DFT (PBEsol) run on TaC (space group F-43m) finished: near-Fermi-level density of states (DOS, window half-width ≈ 0.2 eV) = 0.354 states/eV per atom, average Fermi velocity = 7.068 10⁵ m/s
DFT (PBEsol) run on AgHg2GaTe4 (space group I-42m), -0.75% biaxial strain in the (001) plane finished: calculated band gap = 0.00 eV
WC run on KRuO₃ (space group Pm3̄m) finished: near-Fermi-level density of states (DOS, window half-width ≈ 0.4 eV) = 0.757 states/eV per atom
DFT (PBEsol) run on Mg4La2NdAg4 (space group Immm) finished: formation energy from the elements = -0.19 eV per atom